Y4GaSeS2 (space group P2/m) | DFT-r2SCAN | optical dielectric constant (real part, 633 nm): -0.04 | ε″(633 nm): 9.4
Ni5GaSi (space group P4/mmm) | DFT-r2SCAN | optical dielectric constant (real part, 633 nm): -12 | ε″(633 nm): 18